Simulation summary

crystal, system, functional, remark, "nearest O neighbor distance of the added H, relaxed geometry [angstrom]", "nearest Hf neighbor distance of the added H, relaxed geometry [angstrom]"
a shorted capacitor of polar (Pca21) Hf0.5Zr0.5O2 (001) between Mo(110) electrodes, "8 cation planes thick, ordered alloy, bcc Mo strained to fit the film, abrupt single-domain model, polarization counted from cubic fluorite, polarized from bottom to top, with one added H atom between cation planes 2 and 3 from the bottom, one per 79 Å², neutral cell", r²SCAN+rVV10, not checked against measurements, 0.98, 2.32